Compound	Theory	Remark	Energy of formation (E_form) [eV per atom]
Se-S-Sb-Si glass (31.9 at.% S, 18 at.% Sb and 17 at.% Si, balance Se)	r2SCAN+D3	a learned potential made the glass	-0.372
SiTaON glass (29.6 at.% Si, 5.6 at.% Ta, 48 at.% O and 16.8 at.% N)	r²SCAN	a learned potential made the glass	-2.332
Se-Ge-Sb-Te glass (24 at.% Ge, 20 at.% Sb and 5.6 at.% Te, balance Se)	r2SCAN+D3	a learned potential made the glass	-0.141
Si-Al-Ti-O glass (cation ratio Si:Al:Ti = 85:8:7)	r²SCAN	a learned potential made the glass	-2.933
SiLaAlON glass (29.9 at.% Si, 4.7 at.% La, 1.8 at.% Al, 51.5 at.% O and 12.1 at.% N)	r²SCAN	a learned potential made the glass	-2.615
AlSiON glass (21.7 at.% Al, 17.7 at.% Si, 46.1 at.% O and 14.6 at.% N)	r²SCAN	a learned potential made the glass	-2.504
AlSiON glass (20.2 at.% Al, 19.4 at.% Si, 43.5 at.% O and 16.9 at.% N)	r²SCAN	a learned potential made the glass	-2.410
Se-As-Si-Ge glass (33 at.% As, 15 at.% Si and 6 at.% Ge, balance Se)	r2SCAN+D3	a learned potential made the glass	-0.151
Te-Ge glass (32 at.% Ge, balance Te)	r2SCAN+D3	a learned potential made the glass	0.058
Se-Si-S-Ge glass (18 at.% Si, 10 at.% S and 5 at.% Ge, balance Se)	r2SCAN+D3	a learned potential made the glass	-0.254
Ge-Se-Te-Sb glass (25.3 at.% Se, 20.7 at.% Te and 18 at.% Sb, balance Ge)	r2SCAN+D3	a learned potential made the glass	-0.028
Si-Sc-Ti-O glass (cation ratio Si:Sc:Ti = 76:19:5)	r²SCAN	a learned potential made the glass	-3.031
silicon aluminum scandium lanthanum oxide glass (Si0.4Al0.3Sc0.17La0.13O1.7)	r²SCAN	a learned potential made the glass	-3.221
Se-Sb-Ge-As glass (13 at.% Sb, 12 at.% Ge and 6 at.% As, balance Se)	r2SCAN+D3	a learned potential made the glass	-0.132
Se-Ge-Sb glass (18 at.% Ge and 9 at.% Sb, balance Se)	r2SCAN+D3	a learned potential made the glass	-0.131
amorphous Ge31Si20S40.2Se8.8	r2SCAN+D3	a learned potential made the glass	-0.280
amorphous Si50Al24Sc17Y9 oxynitride with 29% N	r²SCAN	a learned potential made the glass	-2.575
amorphous Si55Al29Y16 oxide	r²SCAN	a learned potential made the glass	-3.095
AsTe glass	r2SCAN+D3	a learned potential made the glass	0.106
SiAlON glass (31.4 at.% Si, 4.7 at.% Al, 51.7 at.% O and 12.1 at.% N)	r²SCAN	a learned potential made the glass	-2.490
SiAlON glass (30.2 at.% Si, 8 at.% Al, 40.8 at.% O and 21 at.% N)	r²SCAN	a learned potential made the glass	-2.210
SiAlTaON glass (25.1 at.% Si, 9.9 at.% Al, 3 at.% Ta, 40.2 at.% O and 21.7 at.% N)	r²SCAN	a learned potential made the glass	-2.214
MgSiON glass (22.1 at.% Mg, 19.6 at.% Si, 51.8 at.% O and 6.4 at.% N)	r²SCAN	a learned potential made the glass	-2.703
amorphous Si69Y31 oxynitride with 29% N	r²SCAN	a learned potential made the glass	-2.599
amorphous As27Ga10Ge6S32.5Se24.5	r2SCAN+D3	a learned potential made the glass	-0.224
S-As-Si glass (29 at.% As and 18 at.% Si, balance S)	r2SCAN+D3	a learned potential made the glass	-0.347
silicon aluminum scandium oxide glass (Si0.61Al0.31Sc0.08O1.805)	r²SCAN	a learned potential made the glass	-3.010
Te-Ge glass (38 at.% Ge, balance Te)	r2SCAN+D3	a learned potential made the glass	0.049
aluminum silicon tantalum oxide glass (Al0.5Si0.29Ta0.21O1.855)	r²SCAN	a learned potential made the glass	-3.003
amorphous Si18Sb5Te51.6Se25.4	r2SCAN+D3	a learned potential made the glass	-0.095
Se-As-Ga glass (31 at.% As and 8 at.% Ga, balance Se)	r2SCAN+D3	a learned potential made the glass	-0.127
SiScTaLaON glass (14.5 at.% Si, 7.8 at.% Sc, 7.4 at.% Ta, 5.6 at.% La, 58.9 at.% O and 5.8 at.% N)	r²SCAN	a learned potential made the glass	-3.037